Simulation summary

PtPd in Pmmn, #59 by r2SCAN → resistivity at 300 K 12 μΩ cm
ZrRuPdSi$_{2}$ in I$\bar{4}$m2, #119 by r2SCAN → resistivity at 300 K 23 μΩ cm
Mo$_{5}$As$_{2}$P$_{3}$ in P$\bar{6}$m2, #187, on the lattice of Ta5As2P3 by r2SCAN → resistivity at 300 K 20 μΩ cm
Au$_{3}$Ag in I4/mmm, #139 by r2SCAN → resistivity at 300 K 3 μΩ cm